Simulation summary

[r2SCAN meta-GGA] S7 Si2 Y2 (C2/m): hole mass (harmonic mean over directions) = 0.972 m_e, shear modulus (Hill average) = 25.37 GPa, Young's modulus (Hill average) = 66.49 GPa, Poisson's ratio (Hill average) = 0.311, longitudinal speed of sound in a polycrystal = 5.710 km/s
[PET-OMat-S (machine-learned potential)] Co5 Pd1 (P-3m1): energy of formation = 0.07 eV per atom
[LDA+SOC] Fe2Sn (P-3m1): density of states within about 0.2 eV of the Fermi level = 0.849 states/eV per atom, largest spin moment on one atom = 2.263 μB, largest orbital moment on one atom, in size = 0.069 μB
[DFT (PBEsol)] Fe1 N1 Sc3 (Pm-3m): net moment = 0.14 μB per atom
[DFT (PBEsol)] Cu3 Ni1 Pt2 (Pmmm): density of states within about 0.2 eV of the Fermi level = 0.841 states/eV per atom, spin polarisation near the Fermi level = -32.98 %, largest spin moment on one atom = 0.613 μB
[PET-OMat-S (machine-learned potential)] Cu1 Ga2 Ir4 Mn1 (P4/mmm) (remark: not the ground state): shear modulus (Hill average) = 90.44 GPa, Young's modulus (Hill average) = 239.7 GPa, elastic constant C11 = 374.8 GPa, elastic constant C12 = 119.7 GPa, elastic constant C13 = 190.4 GPa, elastic constant C33 = 303.6 GPa
[DFT-LDA] VNbCN (C2/m) (remark: doubtful: it includes the strain energy of another functional's geometry): energy of formation = -1.12 eV per atom
[rVV10] Mg2MnIBr5 (Cm), spins alternating (001) planes: largest spin moment on one atom = 4.490 μB, energy relative to the ferromagnetic start = -2.66 meV per Mn atom